SrTa2V2O11 (Cm), Zr substituting for Ta (site 2 of 2), 1 in 4 | HSE06 (remark: doubtful: a hybrid seldom loses a moment, so this one has probably kept a false state from its start) | calculated widest gap near the Fermi level: 3.502 eV | calculated gap between filled and empty levels: 0.000 eV | net spin moment of the cell: 0.000 μB | largest spin moment on one atom: 0.230 μB
Na<sub>5</sub>HClF<sub>3</sub> (Cm, No. 8) | vdW-DF2 (remark: doubtful: it includes the strain energy of another functional's geometry) | energy of formation: -2.33 eV per atom